{"formula": "monoclinic K2Cu2HfSe4", "sg": "C2/m, #12", "xc": "r2SCAN", "m_e* [mₑ]": 0.49}
{"formula": "NaRa2AmO6", "sg": "Fm-3m", "xc": "r2SCAN", "m_e* [mₑ]": 27.00}